| compound | symmetry | case | experiment | method | remark | result |
|---|---|---|---|---|---|---|
| HfO2: monoclinic HfO2 with 1 Si and 2 H added, and 1 Hf and 1 O removed, in charge state −2, structure 76df43 | - | - | - | Our DFT code (PBEsol) | - | E − E_start -2.09 eV |
| CsCu4Au4 | P4/mmm | - | - | PBE | - | calculated bandgap energy 0.00 eV |
| BaCuN | Cmcm | (100) surface | - | r²SCAN+rVV10 | - | WF 2.50 eV |
| Bi1 La1 O8 P2 | I-4m2, No. 119 | - | - | r2SCAN | - | cell volume per atom 13.4 Å^3/atom |
| HfO₂:Zr (2 nm, uncomplexed Zr) on SiO₂ (1.4 nm) | - | - | - | VASP (PBEsol, Makov-Payne) | - | EB 0.000 eV; base-10 logarithm of the threshold voltage drift in millivolts -0.703; base-10 logarithm of the gate leakage current density in A·cm⁻² -3.33; log10 of the RTN magnitude in µV 1.90 |
| Ba1 Ni5 Pr4 | Cmcm, No. 63 | - | - | PBEsol | - | cell volume per atom 23.6 Å^3/atom |
| Te–Ga in Si (thickness 4 µm, doping 1E15 cm-3) | - | - | - | VASP (PBE, full mesh) | - | first defect level above the valence band maximum 0.878 eV; E_CBM − E(last level) 0.276 eV; base-10 logarithm of the dark current density -20.2 A/cm² |
| N2 Te1 Th2 | I4/mmm, No. 139 | - | - | HSE06 | - | enthalpy of formation -1.98 eV per atom |
| chalcopyrite BeSnAs₂ | - | - | - | r²SCAN+rVV10 | - | enthalpy of formation -0.26 eV per atom |
| homoepitaxial growth of Ag on Ag(100) strained by +2%, at 220 K and a flux of 0.001 ML s⁻¹ | - | - | - | PBE | - | terrace migration energy Em 0.469 eV; step-down barrier E_down 0.453 eV |
| vacancy-ordered double perovskite Rb₂ZrI₆ | Fm-3m, No. 225 | hydrogen interstitial defect (Hᵢ) | - | the study of a defect (r²SCAN+rVV10, against HSE06's band edges) | - | formation energy of interstitial H⁺ with the Fermi level at the valence band maximum 0.49 eV; ΔEf of the defect at midgap under optimal growth conditions for its formation 1.76 eV |
| CuInSe₂:Zn (30% CuGaSe₂, [Zn] = 10^20.4 cm⁻³, growth temperature 900 °C, anion share 1, Cu share 1) | - | - | - | HSE (33% exact exchange) defect energies with mass action | - | log₁₀ of the free-hole density nh in cm⁻³ 19.94; base-10 logarithm of the equilibrium solubility in cm⁻³ 21.01; supersaturation expressed as a chemical potential difference -0.147 eV |
| As1 B2 Ir5 Mg2 | P4/mbm, No. 127 | temperature: 1600 | - | PET-MAD, by classical dynamics | - | mean linear thermal expansion coefficient from 300 to 1600 K by molecular dynamics with a universal interatomic potential 13.6 ppm/K |
| InP, doped with 10^17 cm⁻³ Zn, grown at 900 °C with anion share 0 | - | - | - | VASP (PBEsol with hybrid band edges) | in holes, at the solubility limit | base-10 logarithm of the doping limit per cm³ 18.29 |
| As1 O5 Ta1 | P4/n, No. 85 | - | - | PBEsol | - | calculated bandgap energy 3.51 eV |
| ErPt2Si2 | I4/mmm | (112) surface | - | r2SCAN | - | surface energy γ 1.29 J m-2 |
| Al1 Cs1 S2 | C2/c, No. 15 | phosphorus at the sulfur position (P_S) | - | r²SCAN+rVV10, against HSE06's band edges | - | donor level below the CBM 3.88 eV; acceptor ionization energy of the dopant 2.02 eV; deepest defect transition level, from the nearer of the VBM and CBM 2.02 eV |
| F13 K1 Sb4 | I-4, No. 82 | - | - | r2SCAN | - | depth of the hole polaron level 3.57 eV; EST (hole) 1.53 eV; hole hopping activation energy Ea 0.56 eV |
| vanadyl arsenate | P4/n, No. 85 | - | - | r2SCAN | - | D_calc 4.09 g/cm^3; ΔE vs. competing phases 6 meV atom⁻¹; cohesive energy of the solid 4.97 eV per atom |
| La1 Mg1 Sb2 | P4/nmm, No. 129 | - | - | r²SCAN+rVV10 | - | net magnetic moment μ 0.10 μ_B/atom |
| In1 La2 Pt1 | Fm-3m, No. 225 | - | - | PBE | - | enthalpy of formation -0.65 eV per atom |
| Zn3SbI3 | R3m | (11-20) surface | - | HSE06, with the vacuum from r²SCAN+rVV10 | - | ionization energy I from DFT-HSE06 5.31 eV; E_vac − EC (HSE06) 3.28 eV |
| lutetium orthoaluminate | P6₃/mmc, No. 194 | - | - | r²SCAN+rVV10 | - | net magnetic moment μ 0.00 μ_B/atom |
| Ac2 Bi1 I2 | R-3m, No. 166 | - | - | optB86b-vdW | - | D_calc 7.08 g/cm^3; density of states at the Fermi level 0.37 per eV per atom |
| Si: the Si(001) surface with 2 P, 1 Si and 1 H added, structure 295bf4 | - | - | - | Our DFT code (PBEsol) | - | E − E_start -2.07 eV |
| Al1 B4 Bi1 Ga2 O12 | C2, No. 5 | - | - | r2SCAN | - | shallow-donor binding energy in the hydrogenic effective-mass approximation 148.16 meV; effective Bohr radius of a hydrogenic donor 4.1 angstrom; ε_static (point-charge screening) 12.9 |
| calcium-doped Cu₂O with a dopant concentration of 10^15 cm⁻³, annealed at 700 °C after growth at 875 °C, an anion share of 1 and a hydrogen partial pressure of 10^0 bar | - | - | - | VASP (PBEsol) | hydrogen from H2 or its compound with the anion, whichever gives it the lower chemical potential | log₁₀ of the free-hole density nh in cm⁻³ 20.62 |
| tantalum-doped MoS₂ with a dopant concentration of 10^18.5 cm⁻³, annealed at 675 °C after growth at 800 °C, an anion share of 0.8 and a hydrogen partial pressure of 10^−4 bar | - | - | - | Our DFT code (r²SCAN) | hydrogen from H2 or its compound with the anion, whichever gives it the lower chemical potential | log₁₀ of the free-hole density nh in cm⁻³ 18.02; base-10 logarithm of the equilibrium solubility in cm⁻³ 20.68; supersaturation expressed as a chemical potential difference -1.01 eV |
| Ru1 Th1 | Pm-3m, No. 221 | - | Ru1 Th1 (orthorhombic, Cmcm): formation enthalpy -121.8 kJ/mol (298 K) | PBE | - | enthalpy of formation -0.31 eV per atom |
| K1 Li1 Pt1 | P4/nmm, No. 129 | - | - | r²SCAN+rVV10 | - | net magnetic moment μ 0.00 μ_B/atom |
| O12 Pb4 Pt1 Ti3 | R3c, No. 161 | thallium at the lead position (Tl_Pb) | - | r²SCAN, against HSE06's band edges | - | donor level below the CBM 1.98 eV; acceptor level above the VBM 1.04 eV; deepest defect transition level, from the nearer of the VBM and CBM 1.04 eV |
| titanium(IV) oxychloride | Imm2, No. 44 | - | - | r²SCAN+rVV10 | - | enthalpy of formation -2.36 eV per atom |